Calculations on VAsBr [Cmmm] (at 2 GPa) with PBEsol yield a longest Br–neighbour distance in the first coordination sphere of 2.569 angstrom and a volume strain ε_V of -2.767 %.